## PbGeCO6 in No. 3, under 2.5 GPa
SevenNet-0+D3(BJ) (machine-learned potential) results
volume per atom: 13.5 Å^3/atom

## TiNbSi4 in F222, +0.8% uniaxial strain along [100]
DFT-PBEsol results
volume per atom: 14.2 Å^3/atom